Simulation summary

Calculations on MgTi5 in P-6m2 (at 10 GPa) with r2SCAN meta-GGA yield a unit-cell parameter a of 2.869 Å, a c lattice constant of 13.89 Å, a volumetric mass density of 4.421 g/cm3, an avg. NN distance r_NN of 2.777 Å, a shortest Mg nearest-neighbour distance of 2.869 Å and a d_max from Mg to its first coordination shell of 2.984 Å.
Calculations on BiHgBaRb in F4̄3m, No. 216 (same cell size and shape as KBaHgBi) with DFT (PBEsol) yield a theoretical lowest direct bandgap of 0.961 eV.